magnesium oxide, Fe_Mg, charge 0, spin 2, about C2h symmetry, nucleus: Mg with 6 O at 2.09 to 2.10 Å, 4.22 Å from the atom with the most spin, mean of 2 alike | DD-PBE0 on HSE06 geometries (remark: the isotropic part lacks core polarization) | isotropic ²⁵Mg hyperfine coupling a: -0.39 MHz | axial ²⁵Mg hyperfine coupling b (A∥ = a + 2b): -0.09 MHz